crystal & space group & theory & density of electronic states at ε$_{F}$ [per eV per atom] \\
\hline
monoclinic FeY$_{2}$Ge$_{2}$ & C2/m & r²SCAN & 0.48 \\